{"formula": "reaction Ir(EtCp)(chd)* + O* → Ir(cyclo[CH2CHCHCHCHCH])(EtCp)* + OH* on Ir(211)", "case": "chd: 1,3-cyclohexadiene", "xc": "harmonic transition-state theory on r2SCAN+rVV10//rev-vdW-DF2", "remark": "the same calculation in rev-vdW-DF2 missed its lab check on barriers; a much lower path may exist", "log10 of the forward rate constant in s⁻¹ (200 °C, per site at unit coverages)": -6.8, "log10 of the forward rate constant in s⁻¹ (300 °C, per site at unit coverages)": -3.4, "log10 of the forward rate constant in s⁻¹ (400 °C, per site at unit coverages)": -1.1, "log10 of the backward rate constant in s⁻¹ (300 °C, per site at unit coverages)": -13.5}
{"formula": "the reaction CH3C(O)NCH2* → CH3C(O)NCH* + H* on Ru(0001)", "xc": "harmonic transition-state theory on rev-vdW-DF2", "remark": "this method missed its lab check on barriers", "log10 of the forward rate constant in s⁻¹ (200 °C)": 9.2, "log10 of the forward rate constant in s⁻¹ (300 °C)": 9.9, "log10 of the forward rate constant in s⁻¹ (400 °C)": 10.4, "log10 of the backward rate constant in s⁻¹ (300 °C, per site at unit coverages)": 8.5, "log10 of the reaction probability per collision from the gas (300 °C)": 0.0}
{"formula": "reaction Al(acac)(CH3)* → Al(acac)* + CH3* on Mo(321)", "case": "acac: acetylacetonate", "xc": "harmonic transition-state theory on r2SCAN+rVV10//rev-vdW-DF2", "remark": "the same calculation in rev-vdW-DF2 missed its lab check on barriers", "log10 of the forward rate constant in s⁻¹ (200 °C)": 10.8, "log10 of the forward rate constant in s⁻¹ (300 °C)": 11.1, "log10 of the forward rate constant in s⁻¹ (400 °C)": 11.4, "log10 of the backward rate constant in s⁻¹ (300 °C, per site at unit coverages)": 5.1}
{"formula": "reaction AlCpI* → AlI* + (Cp)* on Al/Co-terminated CoAl(110)", "xc": "harmonic transition-state theory on optB88-vdW//rev-vdW-DF2", "remark": "the same calculation in rev-vdW-DF2 missed its lab check on barriers; the program warned about an electronic state", "log10 of the forward rate constant in s⁻¹ (200 °C)": 7.7, "log10 of the forward rate constant in s⁻¹ (300 °C)": 8.7, "log10 of the forward rate constant in s⁻¹ (400 °C)": 9.4, "log10 of the backward rate constant in s⁻¹ (300 °C, per site at unit coverages)": 9.8}
{"formula": "step from IrF* + H* to Ir* + HF* on the IrSi(011) slab terminated by silicon (axes chosen so that c > a > b)", "xc": "harmonic transition-state theory on optB88-vdW//rev-vdW-DF2", "remark": "the same calculation in rev-vdW-DF2 missed its lab check on barriers; the saddle is only one stage's, and another may be higher; DFT didn't follow the whole path", "log10 of the forward rate constant in s⁻¹ (200 °C, per site at unit coverages)": 5.3, "log10 of the forward rate constant in s⁻¹ (300 °C, per site at unit coverages)": 6.6, "log10 of the forward rate constant in s⁻¹ (400 °C, per site at unit coverages)": 7.4, "log10 of the backward rate constant in s⁻¹ (300 °C, per site at unit coverages)": 11.4}
{"formula": "CH2N* → CH2* + N* on the Si-terminated CoSi2(111) surface", "xc": "harmonic transition-state theory on optB88-vdW//rev-vdW-DF2", "remark": "the same calculation in rev-vdW-DF2 missed its lab check on barriers", "log10 of the forward rate constant in s⁻¹ (200 °C)": -6.6, "log10 of the forward rate constant in s⁻¹ (300 °C)": -3.3, "log10 of the forward rate constant in s⁻¹ (400 °C)": -0.9}
{"formula": "surface reaction cyclo[CH(O)CHCHCHCH](ads) → cyclo[CCH(O)CHCHCH](ads) + H(ads) on Rh(211)", "xc": "harmonic transition-state theory on rev-vdW-DF2", "remark": "this method missed its lab check on barriers", "log10 of the forward rate constant in s⁻¹ (200 °C)": 7.7, "log10 of the forward rate constant in s⁻¹ (300 °C)": 8.6, "log10 of the forward rate constant in s⁻¹ (400 °C)": 9.3, "log10 of the backward rate constant in s⁻¹ (300 °C, per site at unit coverages)": 7.7}
{"formula": "bond-breaking step that turns adsorbed SiCl4 into adsorbed SiCl3 plus chlorine adatom on Ni/Si-terminated NiSi(111)", "xc": "harmonic transition-state theory on RPBE//rev-vdW-DF2", "remark": "the reactant is unbound in this method, so this means little", "log10 of the forward rate constant in s⁻¹ (200 °C)": 3.9, "log10 of the forward rate constant in s⁻¹ (300 °C)": 5.3, "log10 of the forward rate constant in s⁻¹ (400 °C)": 6.4}